Y3AlGe3 (Cmcm)
functional: r2SCAN meta-GGA
yttrium 4d density of states at the Fermi energy per eV per yttrium atom: 0.73
aluminum 3p density of states at the Fermi energy per eV per aluminum atom: 0.18
germanium 4s density of states at the Fermi energy per eV per germanium atom: 0.022
germanium 4p density of states at the Fermi energy per eV per germanium atom: 0.21

Rh3Sn (I4/mmm)
functional: r2SCAN meta-GGA
distance between nearest rhodium atoms: 2.75 angstrom
minimum rhodium–tin bond distance d_min: 2.75 angstrom

Ca3UO6 (P21/c)
functional: HSE06 hybrid DFT
computed smallest direct gap: 4.10 eV
bandgap calculated with spin–orbit coupling (SOC): 3.79 eV
computed smallest direct gap including spin–orbit coupling (SOC): 3.83 eV

C20H16O2 (P-1)
functional: r2SCAN+rVV10 shifted to the HSE06 gap
E_onset (direct absorption, α = 1/μm): 2.95 eV
computed absorption onset relative to the band gap: 0.03 eV
E_onset (direct absorption, α = 10/μm): 3.12 eV
direct absorption coefficient at 589 nm: 0.00 per μm
photovoltaic efficiency limit of a 0.5 μm film from direct optical transitions: 5.2 %

YPd5Ag2 (I4/mmm)
functional: r2SCAN meta-GGA
bulk modulus K: 136 GPa

TaMoO4 (Cmmm)
functional: r2SCAN+U
electron effective mass along [010]: 0.47 m_e
c-axis electron effective mass: 0.63 m_e
electron effective mass along a: 6.6 m_e

Ag3F (P21/m)
functional: r2SCAN meta-GGA
absorptance averaged over the solar spectrum in the opaque limit: 41 %
visible transmittance T_vis at a film thickness of 10 nm: 58 %
width of the hyperbolic frequency range: 0.00 eV
absorptive part ε_2 of the interband dielectric function averaged from 800 to 2500 nm: 13

AgCoPtO4 (Imma)
functional: r2SCAN+U
electron effective mass along a: 1.1 m_e
electron effective mass along [010]: 1.1 m_e
c-axis electron effective mass: 1.4 m_e

VIr3Ga2 (P4/mmm)
functional: r2SCAN meta-GGA
N(E_F): 0.39 per eV per atom

BiCdO2Br (P21/m)
functional: r2SCAN+rVV10
main component V_zz of the EFG tensor at Bi: -46.0 ×10²¹ V/m²
EFG asymmetry parameter η at the Bi site: 0.36
absolute value of eQV_zz/h at the bismuth nucleus: 469 MHz
highest Bi NQR frequency: 77.4 MHz
main component V_zz of the EFG tensor at Cd: 9.92 ×10²¹ V/m²
EFG asymmetry parameter η at the Cd site: 0.39

Cs2TaI4Br2 (C2/m)
functional: r2SCAN+rVV10
electron effective mass along [010]: 0.97 m_e
electron effective mass along a: 1.3 m_e

La2GaAl (Amm2)
functional: r2SCAN meta-GGA
main component V_zz of the EFG tensor at Ga: -0.96 ×10²¹ V/m²
EFG asymmetry parameter η at the Ga site: 0.36
absolute value of eQV_zz/h at the gallium nucleus: 3.95 MHz
highest Ga NQR frequency: 2.02 MHz
main component V_zz of the EFG tensor at Al: -0.56 ×10²¹ V/m²
EFG asymmetry parameter η at the Al site: 0.92

TiFePd14 (P4/mmm)
functional: r2SCAN meta-GGA
site-projected magnetic moment of Ti: -0.20 μB
site-projected magnetic moment of Fe: 3.58 μB

KLi4TlBi2 (P4/mmm)
functional: r2SCAN meta-GGA
formation energy relative to the convex hull: 48 meV per atom
cohesive energy per atom: 2.21 eV/atom
density ρ: 6.00 g cm⁻³
heat of formation with spin-orbit effects included: -0.471 eV/atom

Sc2GaAl3 (Pmm2)
functional: r2SCAN meta-GGA
minimum gallium–aluminum bond distance d_min: 2.53 angstrom
distance between nearest aluminum atoms: 2.55 angstrom
minimum scandium–aluminum bond distance d_min: 2.99 angstrom
minimum scandium–gallium bond distance d_min: 3.00 angstrom

Ca2Sn (Pnma)
functional: r2SCAN shifted to the HSE06 gap
refractive index in the long-wavelength limit: 3.80
high-frequency dielectric constant: 14.4
index of refraction n for 589 nm light: 4.40
double refraction at long wavelengths: 0.152
birefringence at 589 nm: 1.444
E_onset (direct absorption, α = 1/μm): 1.11 eV

Ti6Mn5In (Immm)
functional: r2SCAN meta-GGA
ρ × λ (worst axis): 15.6 ×10⁻¹⁶ Ω m²
degree of transport spin polarisation: 57 %

Y6IrCu5 (Cmmm)
functional: r2SCAN meta-GGA
ε_1 at 633 nm: -2.7
imaginary dielectric function ε_2(633 nm): 8.2

RbNa(O2)2 (P-1)
functional: HSE06 hybrid DFT
computed bandgap: 2.19 eV

Cs2RbTl3Cl6 (C2/m)
functional: r2SCAN meta-GGA
r2SCAN gap without SOC: 3.87 eV

Ti9Co2Ru18B8 (P4/mbm)
functional: r2SCAN meta-GGA
site-projected magnetic moment of Co: 2.27 μB

Ca6N3H2 (C2/m)
functional: r2SCAN meta-GGA
⟨q_Bader⟩(Ca): 1.37 e
⟨q_Bader⟩(N): -2.02 e
⟨q_Bader⟩(H): -0.83 e

Tl2SrNpBr8 (P2/m)
functional: r2SCAN+rVV10
electron effective mass along [010]: 12 m_e
electron effective mass in a direction tilted 20 degrees from the perpendicular to the ab plane: 16 m_e
electron effective mass along a direction 20° from [100]: 32 m_e

Ca2NiIr3As4 (P-4m2)
functional: r2SCAN meta-GGA
volume: 17.9 Å3/atom

AlCr2VS6 (R3)
functional: r2SCAN meta-GGA
electron mass m* in the basal (ab) plane: 3.3 m_e
c-axis electron effective mass: 5.4 m_e

Sc2HfZn3 (P4/mmm)
functional: r2SCAN meta-GGA
ε_1 at 633 nm: 2.9
imaginary dielectric function ε_2(633 nm): 21

MnPoI6 (P-31m)
functional: r2SCAN+U+rVV10
net magnetic moment μ: 0.00 μB/atom

Cs2KNaS2 (Ibam)
functional: r2SCAN+rVV10
CBM effective mass: 0.43 m_e

LaCe2YN4 (P2/m)
functional: r2SCAN meta-GGA
formation energy per atom: -1.70 eV/atom

MgIrZn4 (P6/mmm)
functional: r2SCAN meta-GGA
L*: 81
a*: 4
CIELAB b*: 7
CIE 1976 a,b chroma: 8

C8H10BrN3O2 (Cc)
functional: r2SCAN+rVV10
main component V_zz of the EFG tensor at Br: -4.62 ×10²¹ V/m²
EFG asymmetry parameter η at the Br site: 0.44
absolute value of eQV_zz/h at the bromine nucleus: 34.5 MHz
highest Br NQR frequency: 17.8 MHz

RbMg4Bi2Sb (P4/mmm)
functional: r2SCAN+rVV10
in-plane (ab) hole effective mass: 1.1 m_e
c-axis hole effective mass: 0.27 m_e